According to PBE+D3(BJ), Al4TeSe2S (P3m1) (-1.6% uniaxial strain along [1-100]) (remark: doubtful: the gap is so narrow that the bands may be inverted) has a mean electron effective mass of 0.46 electron masses.
According to PBE+D3(BJ), Ga4In4P5As3 (Cm) (-0.8% uniaxial strain along [010]) has a mean electron effective mass of 0.05 electron masses.